Simulation summary

formula	symmetry	case	functional	remark	result
amorphous ternary oxide containing indium and gallium in a mole ratio of 1 to 1	-	Ga atom (bonded to 4 O; to 5 O without the defect; 2.44 Å from the defect) at interstitial H (charge -1; as a hydroxyl; nearest metals Ga at 2.4 Å, Ga at 2.4 Å, Ga at 2.6 Å, In at 2.9 Å and In at 3.1 Å)	HSE06 on r2SCAN geometries	such values missed their lab check; a learned potential made the glass; it may ionize in a larger cell; metals trap two of the electrons, and in HSE06 such forms are almost never as stable as charge +1; includes a lasting rearrangement of the glass	⁷¹Ga quadrupole coupling C_Q (eQV_zz/h) 9.0 MHz
low-density amorphous structure of InGaZnO4 at 5.53 grams per cubic centimetre	-	O vacancy (charge +1; the missing O was bonded to 2 In and 1 Ga; nearest metals In at 2.0 Å, Ga at 2.0 Å, In at 2.7 Å, Ga at 2.9 Å and Zn at 3.3 Å)	LAK on r2SCAN geometries	not checked against measurements; a learned potential made the glass; this form is never the stable one in HSE06	standard deviation σ of the entire In, Ga and H hyperfine pattern in ESR 147.7 mT; second-moment width √M2 of the full In, Ga and H ESR hyperfine envelope omitting the nucleus with the largest share of M2 36.9 mT; spin participation number divided by the number of atoms in the cell (N ≈ 170) 0.052
clean Cu(111)	-	tetrakis(dimethylamido)hafnium adsorbed on a full inhibitor layer of trichloro(propyl)silane (bound by Si(nPr)Cl3 → SiC3H7Cl2* + Cl*; 2.0 per nm²), lateral cell area: 1.48 nm²	rev-vdW-DF2//r2SCAN+rVV10	not checked against measurements	energy of molecular adsorption, with negative values meaning bound -0.64 eV
a free-standing (001) film of 6 cation layers cut from tetragonal (P42/nmc) Hf0.5Zr0.5O2	-	indexed on a 3.6 × 3.6 × 5.2 Å cell, Hf and Zr in alternate planes, with 1 × (O replaced by 2 Cl) on each face per 26 Å² cell	r2SCAN+rVV10	not checked against measurements; the film left that phase as it relaxed, and what it became depends on the search	area-normalized excess energy ΔE/2A (average of both faces, relative to the crystal and free HCl and H2O at 0 K) 0.641 J m-2; energy with respect to the bulk monoclinic (P21/c) phase and isolated HCl and H2O molecules at 0 K 265.4 meV per cation; substitution energy per O replaced with 2 Cl, relative to the clean slab, with HCl as reactant and H2O as by-product (negative if exothermic) -1.699 eV; abs. face-to-face vacuum-level offset 0.00 eV
BF3 on the fully Si–CH3 terminated Si(111) surface	-	non-dissociative adsorption, θ = 0.87 nm⁻²	r2SCAN+rVV10	at best metastable, as a reacted form is lower in r2SCAN+rVV10	closest nonbonded contact between adsorbate B and surface C 2.90 Å; largest B-F bond length change, adsorbed minus free molecule 0.003 Å
tetragonal SnP	No. 107	r²SCAN geometry	DFT-HSE06	-	ballistic-limit conductance per cross-sectional area, current crossing the (001) plane 0.215 ×10¹⁵ S/m²; ballistic-limit conductance per cross-sectional area, current crossing the (100) plane 0.775 ×10¹⁵ S/m²; ballistic-limit conductance per cross-sectional area, current crossing the (110) plane 0.673 ×10¹⁵ S/m²; ballistic-limit conductance per cross-sectional area, current crossing the (101) plane 0.660 ×10¹⁵ S/m²; ballistic-limit conductance per cross-sectional area, current crossing the (111) plane 0.628 ×10¹⁵ S/m²
non-crystalline SiC hydrogenated to 42 at.% H (cell formula Si40C44H60)	-	reaction Si-Si + H2O → Si-OH + H-Si of one molecule with one Si-Si bond, scission of a representative 2.41 Å Si–Si bond, attacked end attached to 3 C and 1 Si, leaving end to 3 C and 1 Si at 100°, 104° and 118° relative to the scissile bond	r2SCAN+rVV10	this method missed its lab check on reaction energies; the glass is a bond-switching model	reaction energy relative to the gas-phase molecule and the pristine glass (negative = exothermic) -0.30 eV
process SiHF(SiH3)2 + H2O → HF + SiH(OH)(SiH3)2 in the aqueous phase	-	solutes in molecular (undissociated) form, 1 M in pure water, implicit solvation only	DLPNO-CCSD(T)/CBS//B3LYP-D4 plus ωB97M-V/SMD solvation	checked against only a few measurements; the continuum hydrates HF too weakly	G(products) − G(reactants) at 25 °C 31.5 kJ mol⁻¹
Gd-doped wurtzite Al0.83Sc0.17N with Gd on 4.17% of cation sites	-	zero pressure, one Al38Sc8Gd2N48 SQS	DFT-r2SCAN	the same calculation in HSE06 missed its lab check; 4f levels left out	calculated electronic band gap (counting any defect levels) 4.03 eV
reaction Rh(EtCp)(CO)2* + O* → Rh(CO)2* + cyclo[C(CH2CH3)(O)CHCHCHCH]* on Rh(111)	-	-	RPBE//rev-vdW-DF2	this method puts whole depositions too far uphill	surface reaction energy ΔE, each adsorbate in its own cell 0.72 eV
bond cleavage in CH3CHCH2* yielding CH3CCH2* and H* on the Mo/N-terminated (001) facet of β-phase Mo2N	-	-	RPBE//rev-vdW-DF2	not checked against measurements	surface reaction energy ΔE, each adsorbate in its own cell -0.05 eV
dissociative (e,2e) reaction of gas-phase Re(O)H leading to neutral ReO and the H⁺ ion	-	-	CCSD(T)//ωB97X-D3(BJ)	not checked against measurements; some of this molecule's thresholds have a large triples correction; a ground state's spin is unsure; lacks the spin-orbit correction	thermodynamic threshold energy at 0 K 16.65 eV
reaction C2F6(g) → C2F5(g) + F(g)	-	parent molecule: hexafluoroethane	B2GP-PLYP-D3(BJ)//ωB97X-D3(BJ)	not checked against measurements	D_0 5.24 eV
glassy Ga2O3	-	Ga atom (bonded to 4 O; 2.58 Å from the defect) at an O vacancy holding one H (charge +1; as H on metal; the missing O was bonded to 3 Ga; nearest metals Ga at 1.7 Å, Ga at 2.5 Å, Ga at 2.6 Å, Ga at 3.6 Å and Ga at 3.6 Å)	LAK on r2SCAN geometries	such values missed their lab check; a learned potential made the glass; includes a lasting rearrangement of the glass	⁷¹Ga quadrupole coupling C_Q (eQV_zz/h) 17.6 MHz
F-terminated amorphous SiO2 (4.1 F nm⁻²)	-	C atom (in C2H6Al; bonded to 3 H and Al; one of 2 alike) of reacted AlMe3 (split into C2H6Al (on F and O) and CH3 (on Si)), adsorption density 0.69 nm⁻²	HSE06 ΔSCF on r2SCAN+rVV10 geometries	not checked against measurements; one small patch, and a learned potential made the glass; the surface is metastable, as it has a lower form; other products may be lower	C 1s binding energy shift relative to C bonded to 3 H and Al in gas-phase trimethylaluminum 0.12 eV
Hf(NEtMe)4 adsorbed on β-Si3N4(0001) with 6.0 OH and 6.0 NH per nm²	-	coverage 0.67 per nm², reacted: HfC12H33N4 (with H from the surface, on O)	HSE06-D3//r2SCAN+rVV10	not checked against measurements; the surface is metastable, as it has a lower form; other products may be lower	reactive adsorption energy relative to the gas-phase molecule (negative = exothermic) -2.01 eV
C	Fd-3m	interstitial H, neutral, 1 unpaired electron, 1e20 defects/cm³, 300 K, relaxation-time approximation	HSE06 (partly with r2SCAN force constants) + T-matrix and Boltzmann transport	the same calculation in r2SCAN missed its lab check; leaves out scattering by the defect's spin or reorientation; from a small supercell, whose images affect the defect strongly	frequency up to which the spectral thermal conductivity integrates to 50% of κ_lat 8.2 THz; phonon mean free path (MFP) at which cumulative κ reaches 50% of the total 1200 nm
HfO2 on Ge(001)	-	O atom (bonded to 3 Hf at 1.98 to 2.15 Å; 6.2 Å into the amorphous HfO2 from the interface) in a stack	r2SCAN ΔSCF on HSE06 geometries	atoms' shifts narrowly missed their lab check; one small model of the interface	ΔEB(O 1s) referenced to the average line position inside the a-HfO2 layer -0.03 eV
additional molybdenum atom in the amorphous Zn2SiO4 matrix	-	charge state +1, EF at midgap, averaged over the lowest-energy site of each cell	PBEsol on r2SCAN geometries	not checked against measurements; a learned potential made the glass; an electronic state is unsure	solution energy relative to bulk Mo 1.37 eV; solution energy relative to a free molybdenum atom -5.75 eV
CO* on Al/Sc-terminated Al3Sc(111)	-	simulation cell of 1.16 nm² in the surface plane	r2SCAN+rVV10//rev-vdW-DF2	not checked against measurements	mean adsorption energy (per adsorbate, negative for favorable adsorption) at a surface density of 3.4 nm⁻² -1.14 eV; mean adsorption energy (per adsorbate, negative for favorable adsorption) at a surface density of 5.2 nm⁻² -1.10 eV; mean adsorption energy (per adsorbate, negative for favorable adsorption) at a surface density of 6.9 nm⁻² -1.04 eV; mean adsorption energy (per adsorbate, negative for favorable adsorption) at a surface density of 8.6 nm⁻² -0.96 eV; mean adsorption energy (per adsorbate, negative for favorable adsorption) at a surface density of 10.3 nm⁻² -0.90 eV
amorphous TiO2 with 4.1 OH per 100 Å² of surface	-	reaction [C5H6N]* + Ru(tmm)(CO)3 → [C5H6N]Ru(tmm)(CO)2* + CO (Ru(tmm)(CO)3 = tricarbonyl(trimethylenemethane)ruthenium) at a full inhibitor layer of pyridine (bound by pyridine + H* → C5H6N*; 1.4 per nm²), less one molecule per cell,, lateral cell area: 1.46 nm²	ωB97M-V//r2SCAN+rVV10	not checked against measurements; a product has no bond to the surface, and might desorb; one patch of a glass that a learned potential made	reaction energy from the separated reactants to the adsorbed products 0.89 eV; overall reaction energy, separated reactants to separated products 1.17 eV
cubic BN	-	point defect Ru_B, charge state +1	DFT-PBEsol	from a small supercell, whose images affect the defect strongly	d(Ru–N) for the 4 closest N atoms 1.83 Å; spring constant along the Ru–N axis for each of the 4 nearest N atoms 25.5 eV/Å²
amorphous In-Ga-Zn-O (In:Ga:Zn = 1:1:2)	-	O atom (bonded to 1 Ga and 2 Zn; to 2 Ga and 1 Zn without the defect; 3.24 Å from the defect) at an O vacancy (charge +2; the missing O was bonded to 1 In, 1 Ga and 2 Zn; nearest metals Zn at 2.4 Å, In at 2.5 Å, Zn at 2.7 Å, Zn at 2.9 Å and Ga at 3.0 Å)	DFT-r2SCAN	not checked against measurements; a learned potential made the glass; includes a lasting rearrangement of the glass; without the cell's charged background, about 0.2 eV higher per unit of positive charge; with the core hole its sign may differ	O 1s binding energy shift in the initial-state approximation, relative to the O mean in the pristine film 0.50 eV; O 1s binding energy shift without final-state effects, relative to the same atom in the absence of the defect 0.65 eV
gas-phase reaction Se(tBu)Cl → SeCl + tBu	-	-	PBE0-D3(BJ)	-	bond dissociation energy at 298 K (as an enthalpy) 237.6 kJ mol⁻¹; ΔS_rxn at 298 K and 1 bar 179 J/(mol K)